Simulation summary

[HSE06@PBE] ordered Hf0.5Zr0.5PI, atomically thin sheet (remark: doubtful: the step to a band edge, which was taken from another method's bands, may not hold here): calculated Eg = 1.99 eV